First-principles data

r2SCAN+rVV10 gives amorphous silicon germanium boron oxide (Ge/(Si+Ge+B) = 0.32, B/(Si+Ge+B) = 0.09) (remark: a learned potential made the glass) a density of 2.716 g/cm³, a Young's modulus of 55.754 GPa, a mean coordination of the cations of 3.916, a mean bond length of 1.645 Å and a formation energy of -2.514 eV/atom.